First-principles data

Q: What does LAK on r2SCAN geometries give for an O atom (bonded to 2 Ga and 1 Zn; 3.05 Å from the defect) at an O vacancy (charge 0; the missing O was bonded to 1 In, 1 Ga and 1 Zn; nearest metals Zn at 1.7 Å, In at 1.7 Å, Ga at 2.8 Å, In at 3.1 Å and Ga at 3.3 Å) in amorphous InGaZnO4 of low density (5.24 g/cm³) (remark: such values missed their lab check; a learned potential made the glass)?
A: The quadrupole coupling C_Q of ¹⁷O is 4.66 MHz.